We ran N12 on Hf5Mn4Ru (P4/mmm, no. 123) and found that its cell volume per atom is 15.5 Å3/atom.
We ran TASK on Rb2CsNbO4 (I-42m, no. 121) (remark: doubtful) and found that its direction-averaged hole mass mh (harmonic mean) is 7.221 m_0.
We ran DFT-HSE06 on ReSTe (F-43m, no. 216) and found that its calculated band gap is 0.57 eV.
We ran AK13 on Lu2NbVO8 (I-4m2, no. 119) and found that its calculated minimum direct energy gap is 3.881 eV.
When SiO2 (P6_322, no. 182) (-2.4% uniaxial strain along [0001]) is calculated with DFT-HSE06, the calculated band gap is 7.26 eV. When unstrained SiO2 (α-quartz, P3121) is measured, the band gap is 8.9 eV.
We ran GLLB-SC on ZnS (P6_3mc, no. 186) and found that its calculated band gap is 3.56 eV. In the lab, ZnS (β (cubic)) shows a band gap of 3.6 eV (direct).
When PdAu3Ga6 (P3m1) is calculated with DFT-r2SCAN, the D(E) averaged from about 0.2 eV below to about 0.2 eV above EF is 0.301 states/eV per atom.
When AgInSb (I4mm, no. 107) is calculated with DFT (LDA), the D(E) averaged from about 0.2 eV below to about 0.2 eV above EF is 0.471 states/eV per atom and the average vF is 7.981 10⁵ m/s.
When MoRhNiAg (P4mm) is calculated with DFT-HSE06 (remark: doubtful: it includes the strain energy of another functional's geometry), the formation enthalpy is 0.35 eV per atom.
When LaCeCu2Si2 (P-3m1, no. 164) is calculated with r2SCAN+SOC, the net magnetization is 0.15 μB per atom.
When GeSb4S7 (P-3m1) is calculated with GLLB-SC, the me* is 0.25 m_0.
We ran HSE06+D3 on Cl (Cmce) and found that its calculated band gap is 4.38 eV.
When CaFeNiSi2 (I-4m2, no. 119) (-1% biaxial strain in the (001) plane) is calculated with WC, the calculated band gap is 0.00 eV.
When TaAlGe (I4mm, no. 107) is calculated with DFT-HSE06, the calculated band gap is 0.00 eV.
We ran rev-vdW-DF2 on MoS3 (Pnma, no. 62) (+2.4% biaxial strain in the (001) plane, other dimensions held) and found that its me* is 1.21 m_0.
We ran MACE-MPA-0 (machine-learned potential) on Ag2InGaSeTe3 (P1, no. 1) (P1 order with 50% unlike pairs) and found that its cell volume per atom is 31.9 Å3/atom.